{"formula": "NaAuBaTeSe", "sg": "P2", "case": "-2.4% uniaxial strain along [010]", "xc": "MACE-MPA-0 (machine-learned potential)", "volume per atom [Å^3/atom]": 33.8}
{"formula": "FO₂PbSb", "sg": "P2₁/m", "xc": "DFT-PBEsol", "volume per atom [Å^3/atom]": 18.1}
{"formula": "LiCuSc2Te4", "sg": "I-42m", "xc": "HSE12", "theoretical band gap [eV]": 2.56}
{"formula": "CrTi₄", "sg": "I4/m", "case": "under biaxial strain of -1.5% in the (001) plane", "xc": "DFT-r2SCAN", "volume per atom [Å^3/atom]": 15.7}
{"formula": "CuScSi", "sg": "P6₃/mmc", "xc": "DFT-r2SCAN", "volume per atom [Å^3/atom]": 15.9}
{"formula": "HfO₆Pb₂Zr", "sg": "P1", "xc": "MS0", "enthalpy of formation [eV per atom]": -2.65}
{"formula": "TiPd2In", "sg": "Fm-3m", "xc": "BEEF-vdW", "lowest q = 0 optical phonon frequency ν_opt (minus sign if imaginary) [cm^-1]": 93.55}
{"formula": "Ac4N2S3", "sg": "C2/m", "xc": "DFT-r2SCAN", "m_e* [m0]": 0.92}